compound	symmetry	case	functional	result
manganese iodide MnI3	P6_3/mcm, no. 193	parallel spins	rev-vdW-DF2	unit-cell parameter a 6.874 angstrom; c 6.549 angstrom; theoretical density 5.399 g cm⁻³; mean NN distance 2.760 angstrom
KRuAlH6	P312	-	HSEsol	calculated electronic band gap 3.31 eV
Np-Al-Ga compound NpAlGa	P6/mmm, no. 191	+3.6% biaxial strain parallel to (0001)	HSE06 hybrid DFT	density of states N(E) averaged over approximately EF ± 0.4 eV 0.442 states/eV per atom; spin polarization near the Fermi level 15.27 %; maximum local spin moment 4.283 Bohr magnetons
silver tin selenide AgSn2Se3	Immm, no. 71	+1% biaxial strain parallel to (001)	TPSS	density of states N(E) averaged over approximately EF ± 0.2 eV 0.360 states/eV per atom